When trigonal Pb3HgSe2Te2 (P3m1) is calculated with HSE06, the CBM effective mass is 0.15 m_0.
We ran LDA on trigonal InAl2AsP2 (P3m1) and found that its CBM effective mass is 0.34 m_0.
When Mg2In3GaO8 (R-3m) is calculated with r2SCAN, the CBM effective mass is 0.28 m_0.
When CdZn3O4 (R-3m) is calculated with PBEsol, the CBM effective mass is 0.16 m_0.
When InGa4AlP6 (P3m1) is calculated with r2SCAN, the CBM effective mass is 0.20 m_0.
We ran PBEsol on PbHg2S3 (Cc) and found that its CBM effective mass is 0.30 m_0.
We ran r2SCAN on monoclinic Mg2Cd4SeSTe4 (Cm) and found that its CBM effective mass is 0.14 m_0.
We ran rSCAN on hexagonal CsCdSb (P6_3/mmc) and found that its CBM effective mass is 0.03 m_0.
We ran r2SCAN on rhombohedral NaBiSSe (R3m) and found that its CBM effective mass is 0.23 m_0.
We ran PBEsol on RbTlGeCl5Br (Imm2) and found that its CBM effective mass is 0.43 m_0.
We ran r²SCAN+D3(BJ) on monoclinic MgSiO3 (P2_1/m) and found that its CBM effective mass is 0.45 m_0.
When ZrSb2O6F2 (P-3m1) is calculated with AK13, the CBM effective mass is 0.70 m_0.